Simulation summary

Within r2SCAN meta-GGA, the (10-10) Rb2LiRhBr6 surface (P-3m1) (film thickness 18.9 Å) is found to have a CBM depth below vacuum of 3.78 eV.
Within r2SCAN meta-GGA, the (11-20) Rb2K2BeAs2 surface (R-3m) (film thickness 14.2 Å) is found to have a CBM depth below vacuum of 1.99 eV.
Within BEEF-vdW, the (110) SiN2 surface (Pa-3) (film thickness 4.7 Å) is found to have a CBM depth below vacuum of 5.28 eV.
The (100) surface of K2CaSn2S4 (C2/m) (13.0 Å film) was studied in HSE06 hybrid DFT, where its CBM depth below vacuum equals 2.69 eV.
The (001) surface of ZnAs2 (P21/c) (7.8 Å film) was studied in optB88-vdW, where its CBM depth below vacuum equals 4.18 eV.
A free-standing 2D crystal of PdTeO3 (P21/m) (1-layer) was studied in mTASK, where its CBM depth below vacuum equals 2.75 eV.
Within HSE06+D3(BJ), a free-standing 2D crystal of PbCdBr2I2 (C2/m) (1-layer) is found to have a CBM depth below vacuum of 3.45 eV.
Within r2SCAN meta-GGA, the (010) AgCdInSe3 surface (Cm) (film thickness 6.4 Å) is found to have a CBM depth below vacuum of 4.22 eV.
the (11-20) CaAg2Se2 surface (P-3m1) (film thickness 6.4 Å) was studied in DFT-LDA, where its CBM depth below vacuum equals 4.21 eV.
the (100) SrGeOSe2 surface (P212121) (film thickness 9.3 Å) was studied in HISS, where its CBM depth below vacuum equals 3.13 eV.
the (100) barium thioaluminate surface (I422) (film thickness 15.3 Å) was studied in BEEF-vdW, where its CBM depth below vacuum equals 3.18 eV.
Within HISS, a slab cut parallel to the (001) plane of calcium peroxide (≈14 Å thick, Ca → Sr substitution at the outermost Ca sites) is found to have a CBM depth below vacuum of 0.53 eV.
Within r2SCAN meta-GGA, the (010) YWN3 surface (Pmc21) (film thickness 17.7 Å) is found to have a CBM depth below vacuum of 3.38 eV.
Within r2SCAN+D4, the (100) surface of LaBiO2Te (I4mm) (4.0 Å film) is found to have a CBM depth below vacuum of 2.67 eV.
A sheet of SiTe (P-3m1) (1 layer) was studied in HSE03+SOC (remark: doubtful), where its CBM depth below vacuum equals 3.57 eV.
Within vdW-DF2, a free-standing 2D crystal of In2Ga2Se3Te (remark: doubtful) is found to have a CBM depth below vacuum of 4.91 eV.
Within HSE12s, the (10-10) Na6OTe2 surface (P-3m1) (film thickness 11.8 Å) is found to have a CBM depth below vacuum of 2.91 eV.
Within DFT-LDA, a sheet of AsNbO4 (P-1) (1 layer) is found to have a CBM depth below vacuum of 3.68 eV.
the (110) BiAsSe surface (Pnma) (film thickness 8.7 Å) was studied in DFT (PBEsol), where its CBM depth below vacuum equals 3.97 eV.
Within r2SCAN meta-GGA, the (100) surface of Cd3STe2 (Imm2) (11.1 Å film) is found to have a CBM depth below vacuum of 3.93 eV.
Within DFT-LDA, the (010) Ag2PdF4 surface (P21/c) (film thickness 4.4 Å) is found to have a CBM depth below vacuum of 5.65 eV.
Within PBEsol+D3, a sheet of InSiTe3 (P-31m) (3 layers) is found to have a CBM depth below vacuum of 4.63 eV.
The (001) surface of KAt (Fm-3m) (14.4 Å film) was studied in r2SCAN+D3(BJ)-ATM, where its CBM depth below vacuum equals 1.87 eV.
the (11-20) Ca4N2ClI surface (R-3m) (film thickness 3.7 Å) was studied in DFT-LDA, where its CBM depth below vacuum equals 1.23 eV.
Within r2SCAN+rVV10, the (100) Sr4PbS5 surface (I4/mmm) (film thickness 6.3 Å) is found to have a CBM depth below vacuum of 3.54 eV.
Within r2SCAN+D3(BJ), a free-standing 2D crystal of Pd2S3 (Pmmn) (2 layers thick) is found to have a CBM depth below vacuum of 4.71 eV.
A free-standing 2D crystal of HfZrTi2Se8 (C2/m) (2 layers thick) was studied in r2SCAN+D3(BJ), where its CBM depth below vacuum equals 5.46 eV.
The (11-20) surface of B5P2AsSb2 (R3m) (3.4 Å film) was studied in DFT (PBEsol), where its CBM depth below vacuum equals 4.19 eV.
Within HSE06 hybrid DFT, the (110) surface of PbCO2Cl (C2/m) (12.4 Å film) is found to have a CBM depth below vacuum of 2.96 eV.
Within MS1, a free-standing 2D crystal of magnesium iodide (R-3m) (1-layer) is found to have a CBM depth below vacuum of 2.35 eV.
Within r2SCAN+D4, the (100) AgIBr2 surface (C2/m) (film thickness 3.7 Å) is found to have a CBM depth below vacuum of 4.51 eV.
the (100) Hg5SeTe4 surface (I-4) (film thickness 20.3 Å) was studied in r2SCAN+D3(BJ), where its CBM depth below vacuum equals 4.61 eV.